{"formula": "hexagonal Zr6IrSb2", "sg": "P-62m", "xc": "optB88-vdW", "density of states within about 0.4 eV of the Fermi level [states/eV per atom]": 0.854}
{"formula": "MnFe2Co2", "sg": "Fmmm", "xc": "MEAM (force field)", "remark": "without LO-TO splitting", "top optical phonon [cm-1]": 282}
{"formula": "Sr6ZnBi2", "sg": "P-62m", "case": "(10-10) surface, 7.6 Å film", "xc": "BEEF-vdW", "work function [eV]": 2.79}
{"formula": "B2 PdIn", "case": "Fe incorporated on the Pd sublattice (FePd), Fe doping level: 25%", "xc": "mTASK", "density of states within about 0.4 eV of the Fermi level [states/eV per atom]": 0.328, "spin polarisation near the Fermi level [%]": -20.26, "net spin moment of the cell [μB]": 2.224, "largest spin moment on one atom [μB]": 2.802}
{"formula": "monoclinic Pt2NiCuAl6", "sg": "Cm", "case": "(010) surface, 6.2 Å thick", "xc": "DFT-PBEsol", "surface energy [J/m2]": 1.58}
{"formula": "rhombohedral HgGaSbTe", "sg": "R3m", "case": "(11-20) surface, 4.4 Å thick", "xc": "r2SCAN+D3(BJ)", "surface energy [J/m2]": 0.35}
{"formula": "cubic Ti2Ir6B", "sg": "Fm-3m", "case": "Nb incorporated on the Ti sublattice (NbTi), 1/8 substitution", "xc": "optB88-vdW", "remark": "doubtful: it includes the strain energy of another functional's geometry", "substitution energy [eV]": 0.82}
{"formula": "tetragonal Ni4Au3", "sg": "I4/mmm", "case": "(101) surface, 8.2 Å thick", "xc": "DFT-r2SCAN", "surface energy [J/m2]": 1.45}